Relaxed structures from a DFT study of (CH3)3CNH2 adsorbed on Ru(0001) precovered with 5.9 Cl per nm²

They can include metastable forms and reference structures, such as a clean host or a free molecule. Learned potentials proposed many of the starting structures, and made any amorphous part.

A slab (C4Cl6H11NRu64), relaxed in rev-vdW-DF2 with the first 32 atoms held:
86
Lattice="10.8425 0 0 -5.4212 9.3898 0 0 0 25" pbc="T T F"
Ru 0 1.565 6
Ru 2.711 1.565 6
Ru 5.421 1.565 6
Ru 8.132 1.565 6
Ru -1.355 3.912 6
Ru 1.355 3.912 6
Ru 4.066 3.912 6
Ru 6.777 3.912 6
Ru -2.711 6.26 6
Ru 0 6.26 6
Ru 2.711 6.26 6
Ru 5.421 6.26 6
Ru -4.066 8.607 6
Ru -1.355 8.607 6
Ru 1.355 8.607 6
Ru 4.066 8.607 6
Ru 1.355 0.783 8.138
Ru 4.066 0.783 8.138
Ru 6.777 0.783 8.138
Ru 9.487 0.783 8.138
Ru 0 3.13 8.138
Ru 2.711 3.13 8.138
Ru 5.421 3.13 8.138
Ru 8.132 3.13 8.138
Ru -1.355 5.477 8.138
Ru 1.355 5.477 8.138
Ru 4.066 5.477 8.138
Ru 6.777 5.477 8.138
Ru -2.711 7.825 8.138
Ru 0 7.825 8.138
Ru 2.711 7.825 8.138
Ru 5.421 7.825 8.138
Ru 0.003 1.565 10.257
Ru 2.718 1.552 10.266
Ru 5.419 1.563 10.257
Ru 8.14 1.564 10.258
Ru -1.356 3.908 10.266
Ru 1.361 3.926 10.276
Ru 4.072 3.928 10.299
Ru 6.771 3.903 10.265
Ru 2.725 6.246 10.303
Ru -2.7 6.259 10.27
Ru 0.01 6.257 10.267
Ru 5.406 6.257 10.296
Ru -4.064 8.597 10.266
Ru -1.352 8.605 10.281
Ru 1.354 8.605 10.266
Ru 4.079 8.595 10.268
Ru 1.347 0.802 12.303
Ru 4.095 0.792 12.325
Ru 6.799 0.78 12.301
Ru 9.476 0.777 12.304
Ru 0.008 3.114 12.31
Ru 2.684 3.13 12.311
Ru 5.413 3.077 12.321
Ru 8.128 3.144 12.313
Ru 6.796 5.439 12.296
Ru -1.334 5.475 12.325
Ru 1.341 5.502 12.35
Ru -2.739 7.843 12.33
Ru -0.004 7.807 12.319
Ru 2.734 7.848 12.314
Ru 5.461 7.84 12.345
Ru 4.072 5.472 12.44
Cl 8.167 0.117 14.252
Cl 1.213 2.297 14.263
Cl 7.899 4.46 14.339
Cl 0.145 6.419 14.321
Cl 4.813 1.88 14.407
Cl -4.044 7.896 14.422
H 4.954 4.372 14.678
N 4.56 5.323 14.671
H 5.381 5.945 14.686
H 2 4.673 15.396
H 2.598 7.121 15.433
C 3.9 5.5 16.026
H 4.207 7.657 15.991
H 3.112 3.472 16.105
C 2.756 4.51 16.174
C 3.398 6.929 16.156
H 5.381 4.194 16.97
H 5.827 5.923 16.975
C 4.988 5.217 17.074
H 2.274 4.644 17.154
H 2.992 7.091 17.166
H 4.57 5.321 18.086

A slab (C4Cl6H11NRu64), relaxed in rev-vdW-DF2 with the first 32 atoms held:
86
Lattice="10.8425 0 0 -5.4212 9.3898 0 0 0 25" pbc="T T F"
Ru 0 1.565 6
Ru 2.711 1.565 6
Ru 5.421 1.565 6
Ru 8.132 1.565 6
Ru -1.355 3.912 6
Ru 1.355 3.912 6
Ru 4.066 3.912 6
Ru 6.777 3.912 6
Ru -2.711 6.26 6
Ru 0 6.26 6
Ru 2.711 6.26 6
Ru 5.421 6.26 6
Ru -4.066 8.607 6
Ru -1.355 8.607 6
Ru 1.355 8.607 6
Ru 4.066 8.607 6
Ru 1.355 0.783 8.138
Ru 4.066 0.783 8.138
Ru 6.777 0.783 8.138
Ru 9.487 0.783 8.138
Ru 0 3.13 8.138
Ru 2.711 3.13 8.138
Ru 5.421 3.13 8.138
Ru 8.132 3.13 8.138
Ru -1.355 5.477 8.138
Ru 1.355 5.477 8.138
Ru 4.066 5.477 8.138
Ru 6.777 5.477 8.138
Ru -2.711 7.825 8.138
Ru 0 7.825 8.138
Ru 2.711 7.825 8.138
Ru 5.421 7.825 8.138
Ru 0.006 1.557 10.269
Ru 2.711 1.567 10.255
Ru 5.429 1.556 10.265
Ru 8.134 1.566 10.267
Ru -1.365 3.904 10.276
Ru 1.358 3.907 10.254
Ru 4.073 3.923 10.271
Ru 6.786 3.923 10.303
Ru 5.437 6.239 10.297
Ru -2.721 6.25 10.297
Ru 0.01 6.264 10.267
Ru 2.722 6.26 10.266
Ru -4.051 8.6 10.262
Ru -1.349 8.599 10.258
Ru 1.36 8.605 10.281
Ru 4.065 8.61 10.27
Ru 1.349 0.766 12.309
Ru 4.061 0.802 12.297
Ru 6.791 0.784 12.322
Ru 9.48 0.796 12.335
Ru 0.015 3.142 12.308
Ru 2.722 3.119 12.307
Ru 5.394 3.131 12.316
Ru 8.122 3.103 12.346
Ru -1.342 5.448 12.312
Ru 1.345 5.454 12.3
Ru 4.035 5.505 12.344
Ru -2.662 7.843 12.323
Ru -0.021 7.843 12.329
Ru 2.711 7.786 12.328
Ru 5.448 7.856 12.292
Ru 6.779 5.48 12.439
Cl 7.925 1.607 14.319
Cl 3.945 2.316 14.252
Cl 0.117 4.59 14.264
Cl -5.117 9.313 14.332
Cl 3.307 6.627 14.422
Cl -1.328 7.909 14.408
N 6.657 5.978 14.669
H 5.706 6.374 14.683
H -3.561 6.795 14.675
H 6.091 3.376 15.437
H -2.335 4.091 15.398
H 4.819 4.499 15.994
C 6.837 5.319 16.025
H -1.856 5.66 16.1
C 5.856 4.167 16.159
C -2.573 4.83 16.173
H 5.502 6.774 16.97
H -3.62 7.257 16.968
C 6.534 6.403 17.071
H 5.922 3.737 17.169
H -2.445 4.349 17.154
H 6.652 5.991 18.084

A slab (C4Cl6H11NRu64), relaxed in rev-vdW-DF2 with the first 32 atoms held:
86
Lattice="10.8425 0 0 -5.4212 9.3898 0 0 0 25" pbc="T T F"
Ru 0 1.565 6
Ru 2.711 1.565 6
Ru 5.421 1.565 6
Ru 8.132 1.565 6
Ru -1.355 3.912 6
Ru 1.355 3.912 6
Ru 4.066 3.912 6
Ru 6.777 3.912 6
Ru -2.711 6.26 6
Ru 0 6.26 6
Ru 2.711 6.26 6
Ru 5.421 6.26 6
Ru -4.066 8.607 6
Ru -1.355 8.607 6
Ru 1.355 8.607 6
Ru 4.066 8.607 6
Ru 1.355 0.783 8.138
Ru 4.066 0.783 8.138
Ru 6.777 0.783 8.138
Ru 9.487 0.783 8.138
Ru 0 3.13 8.138
Ru 2.711 3.13 8.138
Ru 5.421 3.13 8.138
Ru 8.132 3.13 8.138
Ru -1.355 5.477 8.138
Ru 1.355 5.477 8.138
Ru 4.066 5.477 8.138
Ru 6.777 5.477 8.138
Ru -2.711 7.825 8.138
Ru 0 7.825 8.138
Ru 2.711 7.825 8.138
Ru 5.421 7.825 8.138
Ru 0.003 1.566 10.257
Ru 2.719 1.552 10.266
Ru 5.42 1.563 10.256
Ru 8.14 1.564 10.257
Ru -1.356 3.908 10.266
Ru 1.362 3.926 10.276
Ru 4.072 3.928 10.299
Ru 6.771 3.903 10.265
Ru 2.726 6.246 10.303
Ru -2.699 6.26 10.27
Ru 0.01 6.257 10.267
Ru 5.407 6.257 10.296
Ru -4.064 8.597 10.265
Ru -1.352 8.605 10.281
Ru 1.354 8.605 10.266
Ru 4.08 8.595 10.268
Ru 1.347 0.802 12.303
Ru 4.095 0.792 12.325
Ru 6.8 0.78 12.301
Ru 9.476 0.777 12.304
Ru 0.008 3.115 12.31
Ru 2.684 3.13 12.311
Ru 5.414 3.077 12.321
Ru 8.129 3.144 12.313
Ru 6.797 5.439 12.295
Ru -1.334 5.475 12.325
Ru 1.341 5.502 12.349
Ru -2.738 7.843 12.33
Ru -0.003 7.807 12.32
Ru 2.734 7.848 12.314
Ru 5.462 7.84 12.345
Ru 4.073 5.472 12.44
Cl 8.168 0.116 14.252
Cl 1.215 2.299 14.263
Cl 7.905 4.463 14.338
Cl 0.151 6.42 14.322
Cl 4.816 1.877 14.407
Cl -4.042 7.899 14.422
H 4.958 4.371 14.675
N 4.567 5.323 14.669
H 5.389 5.943 14.681
H 2.009 4.675 15.402
H 2.609 7.123 15.438
C 3.911 5.501 16.026
H 4.222 7.657 15.989
H 3.124 3.473 16.105
C 2.767 4.511 16.177
C 3.413 6.93 16.158
H 5.395 4.193 16.965
H 5.842 5.922 16.969
C 5.003 5.216 17.07
H 2.289 4.643 17.158
H 3.012 7.093 17.17
H 4.588 5.321 18.084
